Computed values

formula; space group; theory; result
rhombohedral ordered Hg0.25Zn0.75S0.25Te0.75; No. 160; r²SCAN; "unit-cell edge length a 4.278 Å; c-axis length 42.18 Å; calculated density 6.049 g/cm^3; average nearest-neighbor distance ⟨dNN⟩ 2.560 Å"
ilmenite-type CuVO3; R-3; r²SCAN; "unit-cell edge length a 4.929 Å; c-axis length 14.06 Å; calculated density 5.473 g/cm^3; average nearest-neighbor distance ⟨dNN⟩ 1.823 Å; mean Cu–neighbor distance (6 nearest neighbors) 2.131 Å"
CsNbTeO6; P312; r²SCAN; "unit-cell edge length a 5.325 Å; c-axis length 6.719 Å; calculated density 4.523 g/cm^3; average nearest-neighbor distance ⟨dNN⟩ 2.072 Å"
cubic La3 Mg1 O1; No. 221; GGA-PBEsol; "unit-cell edge length a 5.044 Å; calculated density 5.913 g/cm^3; average nearest-neighbor distance ⟨dNN⟩ 2.731 Å"